Simulation summary

| formula | method | remark | dNN(Bi–Se), q = +1 [Å] | atomic charge of Bi by Bader partitioning, total charge +1 [e] | net magnetic moment from spin at q = 0 [Bohr magnetons] | dNN(Bi–Se), q = 0 [Å] | atomic charge of Bi by Bader partitioning, total charge 0 [e] | net magnetic moment from spin at q = -2 [Bohr magnetons] |
|---|---|---|---|---|---|---|---|---|
| substitutional Bi on the W site in freestanding 2H-WSe2 monolayer | HSE06 | such sites, shapes and spins missed their lab check | 2.76 | 1.13 | 1 | 2.73 | 1.11 | 1 |